{"compound": "LaAl2GaO6", "space_group": "R3", "method": "HSE06", "computed E_gap [eV]": 5.72}
{"compound": "ordered In0.75Al0.25As", "space_group": "P3m1", "method": "PET-OMAD-S (machine-learned potential)", "VRH shear modulus G [GPa]": 26.15, "E_Hill [GPa]": 67.81, "elastic stiffness constant C11 [GPa]": 92.20, "elastic stiffness constant C12 [GPa]": 42.29, "elastic stiffness constant C13 [GPa]": 29.91, "elastic stiffness constant C33 [GPa]": 111.5}
{"compound": "ordered AlAs0.5Sb0.5", "space_group": "P-4m2", "system": "biaxial ε_∥ = +2%, (001) plane", "method": "GGA-PBEsol", "wavenumber of the lowest-lying optical phonon at the Brillouin zone centre (negative if imaginary) [cm^-1]": 76.58}
{"compound": "ordered HgS0.625Se0.375", "space_group": "P3m1", "system": "+1.6% uniaxial strain parallel to [0001]", "method": "Stillinger-Weber (force field)", "mean atomic volume [Å3/atom]": 26.4}